Calculated properties

| compound | symmetry | system | theory | remark | result |
|---|---|---|---|---|---|
| YbNi₂Si₂ | No. 139 | Co-for-Ni substitution (Co(Ni)), 1 out of 10 | r²SCAN+SOC | doubtful | N(E) within ~0.4 eV of EF 2.273 states/eV per atom |
| MgCd₃SSe₃(010) | No. 8 | t_film = 6.4 Å | HSEsol | - | computed lowest direct bandgap 2.866 eV |
| Be2Si2AsP3 | C2 | - | hybrid DFT (HSE06) | - | ρ 2.936 g cm⁻³; mean distance to the closest neighbouring atom 2.198 Å; a-axis length 11.50 Å; b 5.156 Å; c-axis lattice parameter 5.161 Å; conventional unit cell angle β 116.5 degrees |
| β-SeO2 | Pmc21 | - | DFT (PBEsol) | - | computed widest band gap in the vicinity of the Fermi level 3.565 eV; computed energy separation between the highest filled and lowest empty states 3.565 eV |